First-principles data

Compound; Case; Functional; Remark; Result
gaseous Sc(vinyl)3⁻; doublet, rearranged, anion of: trivinylscandium; ωB97X-D3(BJ); -; shortest Sc-C distance 2.243 Å
GaMe3 adsorbed on bare amorphous Al2O3; not dissociated, surface concentration 0.90E14 cm-2; rev-vdW-DF2//r2SCAN+rVV10; "not checked against measurements; partly dissociated, with a bond stretched by over 18%; one small patch, and a learned potential made the glass; at best metastable, as a reacted form is lower in r2SCAN+rVV10"; adsorption energy (negative if bound) -1.68 eV